First-principles data

Within PET-OMAD-S (machine-learned potential), the neutral point defect Cᵢ in trigonal VTaNbC₃ in P3m1 (24-atom cell, from the pure elements) is found to have a formation energy of 3.17 eV.
The neutral point defect Va_As in hexagonal Ca₃VCAs₂ in P6̄m2 (28-atom cell, from the pure elements) was studied in DFT-PBE, where its formation energy equals 0.63 eV.
The neutral point defect Tiᵢ in tetragonal BaTiO₃ in P4mm (under -1% of biaxial strain in the (001) plane, 40-atom cell, from the pure elements) was studied in PET-OMat-S (machine-learned potential), where its formation energy equals 3.67 eV.
The neutral point defect v_Se (next to 3 W) in trigonal WMoS₂Se₂ in P3m1 (24-atom cell, from the pure elements) was studied in PET-OMAD-S+D3(BJ) (machine-learned potential), where its formation energy equals 3.20 eV.
The neutral point defect v_Cu (site 1 of 2) in orthorhombic BaCu₃O₄ in Cmmm (32-atom cell, from the pure elements) was studied in DFT (LDA) (remark: doubtful), where its formation energy equals 0.92 eV.
The neutral point defect v_In in rhombohedral InGa₂AlO₆ in R3 (40-atom cell, from the pure elements) was studied in PBE+D3(BJ) (remark: doubtful: it includes the strain energy of another functional's geometry), where its formation energy equals 7.85 eV.
Within PET-MAD-S 1.6+D3(BJ) (machine-learned potential), the neutral point defect Ga_Sb in GaSb-I (32-atom cell, Ga-rich) is found to have a formation energy of 0.70 eV.
The neutral point defect v_Cu in hexagonal CoCu in P6̄m2 (36-atom cell, Cu-rich) was studied in DFT-PBEsol, where its formation energy equals 1.27 eV.
Within DFT-r2SCAN, the neutral point defect Al_Ir in cubic Ir₃Al in Pm3̄m (32-atom cell, Ir-rich) is found to have a formation energy of 0.42 eV.
The neutral point defect Liᵢ in rhombohedral Al₂TeSe in R3m (28-atom cell, from the pure elements) was studied in PET-OMat-S+D3(BJ) (machine-learned potential), where its formation energy equals -0.92 eV.
Within DFT (LDA), a neutral Si-on-Ni antisite in CoNi2Si6 in P-3m1 (36-atom cell, from the pure elements) (remark: doubtful: it includes the strain energy of another functional's geometry) is found to have a formation energy of 2.77 eV.
The neutral point defect v_C (site 3 of 6) in orthorhombic ZrTaC₂ in Pmm2 (24-atom cell, from the pure elements) was studied in DFT-PBEsol, where its formation energy equals 0.87 eV.